Computed values

1. orthorhombic CaMgHfGe₂ (calcium magnesium hafnium germanide) (Cmmm), -1% biaxial strain parallel to (001): PBEsol lattice constant a 9.687 Å, lattice constant b 10.19 Å, lattice constant c 4.062 Å, density 6.432 g/cm³, mean distance to the nearest neighbour 2.695 Å, shortest distance from Ca to its first shell of neighbours 2.904 Å
2. SiC (Pmm2): PBEsol (remark: doubtful: it includes the strain energy of another functional's geometry) formation energy 0.46 eV per atom; vs experimental value: SiC (cubic, beta, F-43m): formation enthalpy -65.3 kJ/mol (298.15 K)
3. hexagonal MgS (magnesium sulfide) (P6₃mc), -1% biaxial strain parallel to (0001): PBEsol lowest optical phonon at the zone centre (negative if imaginary) 32.60 cm⁻¹, mean electronic relative permittivity 4.148, long-wavelength refractive index (mean over directions) 2.037, birefringence (extraordinary less ordinary index) 0.010; vs experimental value: unstrained MgS (Fm-3m): refractive index 2.268 (at 589 nm, 298 K); unstrained MgS (rock-salt, Fm-3m): electronic permittivity 5.11
4. RhCo (R-3m): PBEsol (remark: doubtful: it includes the strain energy of another functional's geometry) energy relative to the P-6m2 structure 27.35 meV/atom